r2SCAN+U predicts that Ba2YFe3O8 [P4/mmm] has a per-atom electron population of the occupied Ba(5p) states of 5.9, an occupied Ba 5p band center relative to the valence band maximum of -11.44 eV, a per-atom electron population of the occupied Y(4d) states of 1.2, an occupied Y 4d band center relative to the valence band maximum of -4.21 eV, a per-atom electron population of the occupied Fe(3d) states of 5.7 and an occupied Fe 3d band center relative to the valence band maximum of -6.19 eV.

r²SCAN gives Ag₂O₅Te [Cc] a per-atom electron population of the occupied Ag(4d) states of 9.5, an occupied Ag 4d band center relative to the valence band maximum of -2.82 eV, a per-atom electron population of the occupied Te(5s) states of 0.7, an occupied Te 5s band center relative to the valence band maximum of -10.32 eV, a per-atom electron population of the occupied Te(5p) states of 1.3 and an occupied Te 5p band center relative to the valence band maximum of -6.18 eV.

HSE gives PtNb8S20 [C2/m] a computed Eg of 0.00 eV.

r²SCAN gives HfPd₃Sc₂ [Cmmm] a N(EF) with SOC of 0.72 per eV per atom.